Computed values

We ran rev-vdW-DF2 on NH₃ on ruthenium(0001) with a Me-amd precoverage of 1.9 per nm² (1.59 nm² cell, Me-amd: N,N'-dimethylacetamidinate) (remark: this method missed its lab check on clean surfaces) and found that its energy of adsorption (negative = exothermic) is -0.94 eV.